First-principles data

Within DFT-PBEsol, F substituting for O (site 2 of 3) in Ru2O5 (C2/c) (1 in 20) is found to have an average DOS within approximately ±0.4 eV of the Fermi level of 0.633 states/eV per atom.

Within DFT-HSE06, indium incorporated on the tin sublattice (7-fold site) in Sn₂Pt₃ (Cmcm) (1 out of 12) is found to have an average DOS within approximately ±0.4 eV of the Fermi level of 0.311 states/eV per atom.

Ti2VC2 (C2/m) was studied in DFT-PBEsol, where its average DOS within approximately ±0.4 eV of the Fermi level equals 0.561 states/eV per atom.

Molybdenum incorporated on the tungsten sublattice (site 1 of 2) in SnVW₂S₈ (Cm) (1 out of 4) was studied in rVV10, where its average DOS within approximately ±0.4 eV of the Fermi level equals 0.481 states/eV per atom.

BaSi2 (P6/mmm) was studied in HSE12s, where its average DOS within approximately ±0.4 eV of the Fermi level equals 0.469 states/eV per atom.

Within HISS, Pt5Pd2Zn (Pbam) is found to have an average DOS within approximately ±0.4 eV of the Fermi level of 0.674 states/eV per atom.

Within DFT (LDA), Pb₂CGe (R3m) is found to have an average DOS within approximately ±0.4 eV of the Fermi level of 0.207 states/eV per atom.

Within DFT-PBEsol, palladium incorporated on the platinum sublattice (11-fold site) in AlPt₅Hf (P4/mmm) (1 out of 20) is found to have an average DOS within approximately ±0.4 eV of the Fermi level of 0.361 states/eV per atom.

A neutral tantalum vacancy in RuTa₃ (Pm-3n) (32-atom supercell) was studied in HSE03, where its average DOS within approximately ±0.4 eV of the Fermi level equals 0.583 states/eV per atom.

K substituting for Sr in Sr2FeReO6 (I4/m) (1 in 6) was studied in DFT-r2SCAN (remark: doubtful), where its average DOS within approximately ±0.4 eV of the Fermi level equals 0.216 states/eV per atom, its spin polarization near E_F equals -98.13 %, its net magnetic moment of the simulation cell (spin only) equals 10 μ_B and its highest spin moment of any atom equals 3.852 μ_B.

A neutral In vacancy in Ti9ZnIn2 (P4/mmm) (24-atom cell) was studied in DFT-HSE06, where its average DOS within approximately ±0.4 eV of the Fermi level equals 0.911 states/eV per atom.

Within DFT-HSE06, CuAu₃ (Pm-3m) is found to have an average DOS within approximately ±0.4 eV of the Fermi level of 0.215 states/eV per atom.

Ti₅ZrC₆ (C2/m) was studied in MVS, where its average DOS within approximately ±0.4 eV of the Fermi level equals 0.135 states/eV per atom.

Within r2SCAN+D3(BJ), a neutral Ga vacancy (11-fold site) in YZnGa5 (P4/mmm) (28-atom cell) is found to have an average DOS within approximately ±0.4 eV of the Fermi level of 0.328 states/eV per atom.

Within r2SCAN+SOC, a neutral gallium-on-yttrium antisite defect in GaY₃O (Pm-3m) (40-atom supercell) is found to have an average DOS within approximately ±0.4 eV of the Fermi level of 0.564 states/eV per atom.

Cu₅Mg (R32) was studied in N12, where its average DOS within approximately ±0.4 eV of the Fermi level equals 0.292 states/eV per atom.